DFT results

r2SCAN meta-GGA run on orthorhombic Sc6PdAg5 (Cmmm) finished: Fermi-level density of states = 0.69 per eV per atom
r2SCAN meta-GGA run on monoclinic Y4Pt5Zn (C2/m) finished: Fermi-level density of states = 0.45 per eV per atom